Simulation summary

## AlReGe(103) surface (I4mm)
r²SCAN results
remark: may be polar
surface energy per unit area: 2.31 J m⁻²

## In<sub>3</sub>Rh<sub>4</sub>Sc(001) surface (I4/mmm)
LDA results
surface energy per unit area: 1.91 J m⁻²

## cubic perovskite SrTaO3 (Pm-3m), (221) surface
r²SCAN results
surface energy per unit area: 1.26 J m⁻²

## Ni<sub>5</sub>SrAs<sub>3</sub>(001) surface (Cmcm), NSP calculation
r²SCAN results
surface energy per unit area: 1.29 J m⁻²

## Ti4TaGe3 (P-31m), (2-1-12) surface
r²SCAN results
surface energy per unit area: 1.97 J m⁻²

## ScGeSi(021) surface (Cmcm)
r²SCAN results
surface energy per unit area: 1.24 J m⁻²

## tetragonal Mo<sub>2</sub>N(105) surface
r²SCAN results
surface energy per unit area: 2.42 J m⁻²

## In<sub>2</sub>Ca<sub>3</sub>Ge<sub>3</sub>(114) surface (Pnma)
r²SCAN results
surface energy per unit area: 0.82 J m⁻²

## NiFeSb<sub>4</sub>(010) surface (P2<sub>1</sub>/c)
r²SCAN results
surface energy per unit area: 0.82 J m⁻²

## WV<sub>7</sub>La<sub>8</sub>O<sub>32</sub>(111) surface (P1)
GGA-PBEsol results
surface energy per unit area: 0.46 J m⁻²

## ordered Cu<sub>3</sub>Sn<sub>0.5</sub>Ge<sub>0.5</sub>(100) surface (Pmm2)
r²SCAN results
surface energy per unit area: 1.05 J m⁻²

## Ta<sub>6</sub>BaO<sub>16</sub>(001) surface (Amm2), same orientation, cut at a different position
r²SCAN results
remark: may be polar
surface energy per unit area: 1.24 J m⁻²

## V<sub>6</sub>SiC<sub>4</sub>(130) surface (Cmcm)
r²SCAN results
surface energy per unit area: 1.74 J m⁻²

## In<sub>4</sub>Pt<sub>4</sub>Sr<sub>3</sub>(121) surface (Immm)
r²SCAN results
surface energy per unit area: 0.78 J m⁻²

## SnIBr(100) surface (Pnma)
r²SCAN+rVV10 results
surface energy per unit area: 0.18 J m⁻²

## Cu2CdGeTe3Se (Cm), (001) surface
r²SCAN+rVV10 results
surface energy per unit area: 0.45 J m⁻²